First-principles data

Task: estimate the Boltzmann equation in r2SCAN+rVV10 result for HgBeTe2 in I-42d.
Answer: proportion of κL due to wave-like phonon tunnelling at room temperature (Boltzmann equation, r2SCAN) 5.22 %, anisotropy factor κ_lat(max)/κ_lat(min) at room temperature from the BTE with the r2SCAN meta-GGA 1.12, lowest directional κL at room temperature (r2SCAN, phonon BTE) 1.57 W/m·K, ⟨Γ/ω⟩ (phonon BTE, r2SCAN, 300 K) 2.41 % and average κ_lat (r2SCAN+vdW, 300 K) 1.7 W/m·K